CsYTe2 in P63/mmc | AK13 | hole mass (harmonic mean over directions) 0.662 m_e
cubic Sr2ScNbO6 in Fm-3m | DFT-PBEsol (remark: doubtful) | hole mass (harmonic mean over directions) 1.265 m_e
Ga2Al4P3As3 in P-4m2 | DFT-r2SCAN | hole mass (harmonic mean over directions) 0.296 m_e
orthorhombic MgCd4S2Se3 in Imm2 | DFT-r2SCAN | hole mass (harmonic mean over directions) 0.381 m_e
orthorhombic SrPbO2 in Pmmn | DFT-r2SCAN (remark: doubtful: two programs disagree under PBEsol) | hole mass (harmonic mean over directions) 1.398 m_e
orthorhombic Al4ZrSiO10 in Amm2 | WC | hole mass (harmonic mean over directions) 1.322 m_e
orthorhombic LaLu3O4F4 in Imm2 | r2SCAN+D3(BJ)-ATM (remark: doubtful) | hole mass (harmonic mean over directions) 3.328 m_e
RbLiSnCl6 in P312 | DFT-r2SCAN (remark: doubtful) | hole mass (harmonic mean over directions) 5.647 m_e
trigonal Cs2Mg2Si2O7 in P-31m | DFT-PBEsol (remark: doubtful) | hole mass (harmonic mean over directions) 1.056 m_e
Y2GaAlN4 in I-4 | AM05 | hole mass (harmonic mean over directions) 1.139 m_e
cubic LiHfPtAl in F-43m | DFT (LDA) (remark: doubtful) | hole mass (harmonic mean over directions) 0.847 m_e
KPN2 in Fd-3m | TASK (remark: doubtful) | hole mass (harmonic mean over directions) 0.585 m_e